Simulation summary

formula & method & remark & lowest activation energy for migration along the boundary minus that in the bulk [eV] & migration barrier in the easiest direction minus the bulk's, plus the segregation energy [eV] \\
\hline
diffusion of the substitutional S–V_Ru complex along the [1-10]-axis Σ3 (111) symmetric tilt grain boundary of RuAl (CsCl type) & DFT (r2SCAN) & not checked against measurements; the defect's lowest form includes an antisite, and might come apart; a path might leave an antisite behind & 0.27 & -1.17 \\